Calculated properties

At the DFT (r2SCAN) level, Lu₃PBi₂ [#164] (-2.25% biaxial strain in the (0001) plane) shows a DOS near EF (about ±0.2 eV) of 0.211 states/eV per atom, a ΔE vs. the undeformed cell of 10.85 meV/atom and a mean in-plane stress σ∥ (positive = tensile) of -2.614 GPa.
According to DFT (PBEsol), NdCuAl [#189] has a DOS near EF (about ±0.2 eV) of 2.039 states/eV per atom, a spin polarization near the Fermi level of 76.60 % and a max. atomic spin moment ms of 3.041 μB.
According to DFT (PBEsol), BiTeSe₃ [#11] (at 0.5 GPa) has a DOS near EF (about ±0.2 eV) of 0.350 states/eV per atom.
At the hybrid DFT (HSE06) level, L12 Ni₃Sn [#221] (+1% biaxial strain in the (001) plane) (remark: doubtful: the average over energy may be far from the value at the Fermi level itself, and can even change the other way) shows a DOS near EF (about ±0.2 eV) of 0.363 states/eV per atom.
At the HISS level, Ru₂Ni₃Al₃Si₂ [#38] (+3% biaxial strain in the (001) plane) shows a DOS near EF (about ±0.2 eV) of 0.179 states/eV per atom, a ΔE vs. the undeformed cell of 26.85 meV/atom and a mean in-plane stress σ∥ (positive = tensile) of 11.38 GPa.
According to DFT (PBEsol), ordered Ta₀.₂₅Nb₀.₇₅B [#221] has a DOS near EF (about ±0.2 eV) of 0.213 states/eV per atom.
At the WC level, Sc₅IrIn₄ [#123] (+1% biaxial strain in the (001) plane) shows a DOS near EF (about ±0.2 eV) of 0.802 states/eV per atom.
According to rMS-RPBEl, Zr₃W₂ [#139] (on the lattice of Ta3W2) has a DOS near EF (about ±0.2 eV) of 1.390 states/eV per atom.
At the TM level, Ti5Ta4Pt [P4/mmm] shows a DOS near EF (about ±0.2 eV) of 1.533 states/eV per atom.
At the hybrid DFT (HSE06) level, Ag₄Cu₃Al [#139] (on the lattice of Pt4Cu3Al) shows a DOS near EF (about ±0.2 eV) of 0.233 states/eV per atom.
At the TM level, titanium(IV) selenide (TiSe₂) [#186] shows a DOS near EF (about ±0.2 eV) of 0.302 states/eV per atom.
According to DFT (LDA), BaCuSO [Pmmm] (+1.5% uniaxial strain along [001]) has a DOS near EF (about ±0.2 eV) of 0.446 states/eV per atom and an average Fermi velocity of 4.120 10⁵ m/s.
At the DFT (r2SCAN) level, AlB2N2Sb [P3m1] (on the lattice of AlB2N2As) shows a DOS near EF (about ±0.2 eV) of 0.142 states/eV per atom.
According to rSCAN, ScV2 [P6/mmm] (+1% biaxial strain in the (0001) plane) has a DOS near EF (about ±0.2 eV) of 0.813 states/eV per atom, an average Fermi velocity of 3.199 10⁵ m/s, a ΔE vs. the undeformed cell of 2.688 meV/atom and a mean in-plane stress σ∥ (positive = tensile) of 2.676 GPa.
At the DFT (PBEsol) level, Mn₂NiIn₃ [#123] (+2% biaxial strain in the (110) plane) shows a DOS near EF (about ±0.2 eV) of 0.646 states/eV per atom, a spin polarization near the Fermi level of -21.68 %, a max. atomic spin moment ms of 3.188 μB, a ΔE vs. the undeformed cell of 5.906 meV/atom and a mean in-plane stress σ∥ (positive = tensile) of 3.075 GPa.
According to MS-PBEl, Nb₅Mo₄Fe [#123] has a DOS near EF (about ±0.2 eV) of 0.660 states/eV per atom, a spin polarization near the Fermi level of 8.34 % and a max. atomic spin moment ms of 1.472 μB.
At the DFT (LDA) level, Mn₂FePb₃ [#65] (on the lattice of Mn2FeSn3) shows a DOS near EF (about ±0.2 eV) of 0.552 states/eV per atom, a spin polarization near the Fermi level of -32.64 %, a max. atomic spin moment ms of 2.121 μB, a magnetocrystalline anisotropy energy (positive for an easy axis) of 0.505 meV/atom, a MAE density (easy axis if positive) of 4.763 MJ/m³ and an orbital magnetic moment of the most magnetic element of 0.073 μB.
According to DFT (PBEsol), Mo₂RhAl [#123] (remark: doubtful: the average over energy may be far from the value at the Fermi level itself, and can even change the other way) has a DOS near EF (about ±0.2 eV) of 0.698 states/eV per atom.
At the MN15-L level, FePd₂Ni [#10] shows a DOS near EF (about ±0.2 eV) of 0.775 states/eV per atom, an average Fermi velocity of 3.703 10⁵ m/s, a spin polarization near the Fermi level of -67.99 % and a max. atomic spin moment ms of 3.437 μB.
According to DFT (r2SCAN), HfNb₂P [#63] (at 10 GPa) has a DOS near EF (about ±0.2 eV) of 0.406 states/eV per atom.
According to SCAN, Ag₃Sn [#194] has a DOS near EF (about ±0.2 eV) of 0.258 states/eV per atom.
According to r2SCAN-L, Sr4RhAg3 [R-3m] has a DOS near EF (about ±0.2 eV) of 0.549 states/eV per atom.
According to DFT (PBEsol), Ti₃Se₄ [#12] (at 6 GPa) has a DOS near EF (about ±0.2 eV) of 0.714 states/eV per atom and a max. atomic spin moment ms of 0.000 μB.
At the vdW-DF-cx level, W₄Ir₂PtAg [#25] (+0.5% biaxial strain in the (001) plane) shows a DOS near EF (about ±0.2 eV) of 0.535 states/eV per atom.
At the PBEsol+SOC level, Ni3Sb [P63/mmc] shows a DOS near EF (about ±0.2 eV) of 0.762 states/eV per atom.
At the DFT (LDA) level, D019 Mn₃Ga [#194] shows a DOS near EF (about ±0.2 eV) of 1.405 states/eV per atom, a spin polarization near the Fermi level of 5.84 % and a max. atomic spin moment ms of 2.700 μB. In the lab, Mn3Ga (P63/mmc) shows an ordered moment of 2.4 μB (D0_19, for Mn).
At the DFT (r2SCAN) level, Hf₆CO₂ [#162] shows a DOS near EF (about ±0.2 eV) of 0.670 states/eV per atom, a Voigt–Reuss–Hill shear modulus of 84.68 GPa, a Young's modulus E in the Hill approximation of 219.6 GPa, a c11 of 304.1 GPa, a c12 of 121.3 GPa and a c13 of 113.0 GPa.
At the DFT (PBEsol) level, wurtzite MnTe [P63mc] (+2% biaxial strain in the (10-10) plane, other dimensions held) (remark: not the ground state) shows a DOS near EF (about ±0.2 eV) of 0.586 states/eV per atom, an average Fermi velocity of 1.113 10⁵ m/s, a spin polarization near the Fermi level of -79.41 %, a max. atomic spin moment ms of 4.325 μB, a ΔE vs. the undeformed cell of 5.833 meV/atom and a mean in-plane stress σ∥ (positive = tensile) of 1.628 GPa. When unstrained MnTe (NiAs type, P63/mmc) is measured, the ordered moment is 5 μB (for Mn).
At the WC level, Nb₂TaAl [#123] shows a DOS near EF (about ±0.2 eV) of 0.651 states/eV per atom, an average Fermi velocity of 3.468 10⁵ m/s, a Voigt–Reuss–Hill shear modulus of 67.79 GPa, a Young's modulus E in the Hill approximation of 179.8 GPa, a c11 of 245.4 GPa and a c12 of 151.7 GPa.
According to TPSS, HfNi2Si2 [I4/mmm] (-1% uniaxial strain along [110]) has a DOS near EF (about ±0.2 eV) of 0.529 states/eV per atom.
At the BEEF-vdW level, HfTaV2C4 [C2/m] (+4.5% uniaxial strain along [100], other dimensions held) (remark: doubtful: the average over energy may be far from the value at the Fermi level itself, and can even change the other way) shows a DOS near EF (about ±0.2 eV) of 0.433 states/eV per atom.
According to WC, K₃O₄F [#139] has a DOS near EF (about ±0.2 eV) of 1.268 states/eV per atom.